Calculated properties

Ta2Si (space group P6222)
functional: DFT (r2SCAN)
ε_misfit on ZnO(0001) (best match with symmetry retained): 11.6 %
minimum matching area on ZnO(0001) within 2% lattice mismatch: 63 Å²
in-plane strain for the best simple symmetry-conserving match to (0001)-oriented ZnO: 11.6 %
in-plane strain for the best simple epitaxial match to (0001)-oriented ZnO: 11.6 %